Calculated properties

LaGa2 [Imma], (001) surface, 4.2 Å film by vdW-DF-C09 → N(E) within ~0.2 eV of EF 1.128 states/eV per atom
TiSnS3Se [P3m1], neutral S vacancy (site 2 of 3), 24-atom cell, from the pure elements by LDA (remark: doubtful: it includes the strain energy of another functional's geometry) → E_f 2.97 eV